Computed values

* cesium dodecachloro-closo-dodecaborate (space group #148): DFT-r2SCAN root-mean-square displacement of Cs along one axis at 0 K 0.058 Å, root-mean-square displacement of B along one axis at 0 K 0.060 Å, root-mean-square displacement of Cl along one axis at 0 K 0.068 Å
* B2Er2Na2O10Te (space group #14): DFT-r2SCAN (remark: 4f levels left out) convex hull distance ΔE_hull 0.0 meV atom⁻¹, density ρ 5.71 g/cm^3, ΔH_f (incl. SOC) -2.666 eV/atom
* HfN4Sc4 (space group #166): PBEsol + spin-orbit coupling a-axis plasma energy 4.4 eV, Drude plasma energy ħω_p in the c direction 1.8 eV
* As2GeK2 (space group #72): r2SCAN+rVV10 root mean square displacement (RMSD) of As along the crystallographic a axis at 298 K 0.143 Å, rms displacement of As along the b axis at 298 K 0.137 Å, root-mean-square displacement of arsenic along the c axis at 298 K 0.121 Å
* strontium metavanadate (space group #15), p-type carriers: r2SCAN + spin-orbit coupling (remark: The holes are so heavy that they may hop rather than move in bands, which the calculation assumes) max. power factor/τ (T = 300 K) 8.1 ×10¹⁰ W/(m K² s), max. power factor/τ (T = 600 K) 8.7 ×10¹⁰ W/(m K² s), max. power factor/τ (T = 900 K) 9.7 ×10¹⁰ W/(m K² s)
* ordered Mg0.5Zn0.5Se (space group #160): r2SCAN+rVV10 and r2SCAN max. longitudinal piezo coefficient e 0.17 C/m2, longitudinal d_max 2.9 pC/N, highest shear-mode piezoelectric charge coefficient 5.6 pC/N, hydrostatic charge coefficient d_h (absolute value) 0.1 pC/N, highest longitudinal piezoelectric coefficient g 39.6 mV m/N, largest squared thickness coupling factor 0.4 %
* HfNb3O6 (space group #148), p-type carriers: r2SCAN + spin-orbit coupling (remark: The undoped crystal's own electrons and holes change the coefficient by 10 μV/K or more up to 10¹⁸ per cm³ at 900 K, and the second set's often at heavier doping and lower temperature too. Those values hang on the gap, and on giving electrons and holes the same relaxation time. r2SCAN usually makes a gap too narrow. HSE06 gives these bands a gap of 2.00 eV) max. power factor/τ (T = 300 K) 6.9 ×10¹⁰ W/(m K² s), max. power factor/τ (T = 600 K) 12 ×10¹⁰ W/(m K² s), max. power factor/τ (T = 900 K) 13 ×10¹⁰ W/(m K² s)
* O8SnTi3 (space group #3), p-type carriers: r2SCAN + spin-orbit coupling S (600 K, doping 1e+18 cm⁻³) 820 μV K⁻¹, S (600 K, doping 1e+19 cm⁻³) 622 μV K⁻¹, S (600 K, doping 1e+20 cm⁻³) 425 μV K⁻¹, S (600 K, doping 1e+21 cm⁻³) 239 μV K⁻¹
* calcium titanium phosphate (space group #148): DFT-r2SCAN specific heat at constant volume at 298 K 0.701 J/(g K)
* C14H20Cl2N2Na2O7S2 (space group #5): r2SCAN+rVV10 and r2SCAN elastic tensor component C44 8.2 GPa, elastic tensor component C55 13.2 GPa, elastic tensor component C66 6.7 GPa, elastic tensor component C15 0.9 GPa, elastic tensor component C25 -0.6 GPa, elastic tensor component C35 5.6 GPa
* CuGdO3 (space group #62): DFT-r2SCAN nearest-neighbour Cu–O distance 1.84 Å, nearest-neighbour Gd–O distance 2.34 Å
* BBiS4Sr (space group #12): r2SCAN+rVV10 (remark: has imaginary modes; without LO-TO splitting) ω_max(Γ) 906 cm-1